{"formula": "SiGe (F-43m) with O on 6.25% of the Si sites (1.5×10²¹ cm⁻³)", "case": "ordered alloy, periodic array of neutral dopants, at the undoped r2SCAN lattice, second-lowest competing form, site symmetry -43m", "xc": "r2SCAN", "remark": "not checked against measurements", "ΔE relative to the preferred form with site symmetry mm2 [eV]": 0.10, "average bond length around O [angstrom]": 2.221, "O offset from the regular lattice position [angstrom]": 0.00}
{"formula": "O-doped Si (Fd-3m, 3.12 at.% substitutional O, 1.5×10²¹ cm⁻³)", "case": "periodic array of neutral dopants, at the undoped r2SCAN lattice, a competing form, site symmetry 3m", "xc": "r2SCAN", "remark": "not checked against measurements", "ΔE relative to the preferred form with site symmetry mm2 [eV]": 0.57, "average bond length around O [angstrom]": 2.212, "smallest first-neighbour distance around oxygen [angstrom]": 1.931, "maximum nearest-neighbour distance of O [angstrom]": 3.053, "O offset from the regular lattice position [angstrom]": 0.71}